Ti$_{2}$CrCo (space group P4/mmm, no. 123) was studied in DFT (r2SCAN), where its calculated bandgap equals 0.00 eV.
δ-vanadium nitride was studied in v2-sregTM, where its calculated bandgap equals 0.00 eV. When VN (Fm-3m) is measured, the band gap is 0 eV (NaCl type, a metal, no gap).
Within hybrid DFT (HSE06), TaNbN$_{2}$ (space group Pbcm, no. 57) ((2+2) SL) is found to have a calculated bandgap of 0.00 eV.
Within HLE17, wolframite-type gallium niobate is found to have a calculated bandgap of 3.34 eV.